| Compound | Symmetry | Method | σ<sub>abs</sub>/V for a small spherical nanoparticle in water at λ = 400–700 nm [μm²/μm³] | σ<sub>abs</sub>/V for a small spherical nanoparticle in water at λ = 700–1350 nm [μm²/μm³] |
|---|---|---|---|---|
| Hf3Rh2Ir | P-3m1 | DFT-r2SCAN | 21 | 5.4 |
| AuNiTa | Imm2 | DFT-r2SCAN | 8.3 | 4.8 |